Calculated properties

## orthorhombic Ga3Pt4La2Si in C222, #21, neutral vacancy on the Ga sublattice (VGa) (5-fold site), simulation box of 30 atoms
WC results
density of states within about 0.4 eV of the Fermi level: 0.531 states/eV per atom

## monoclinic Cs5H4Br in C2/m, #12, (110) facet, film thickness 13.0 Å
r²SCAN results
electron affinity: 0.41 eV